Calculated properties

## MnHfGe (P-62m)
r2SCAN results
ρλ figure of merit along the worst transport axis: 48.7 ×10⁻¹⁶ Ω m²
current spin polarisation P: -14 %

## MnSbS2 (R-3m)
r2SCAN results
ρλ figure of merit along the worst transport axis: 20.3 ×10⁻¹⁶ Ω m²
current spin polarisation P: 6 %

## ZnCoMn (P3m1)
r2SCAN results
ρλ figure of merit along the worst transport axis: 13.0 ×10⁻¹⁶ Ω m²
current spin polarisation P: 72 %

## Mo3Al2Si4 (C2)
r2SCAN results
ρλ figure of merit along the worst transport axis: 32.2 ×10⁻¹⁶ Ω m²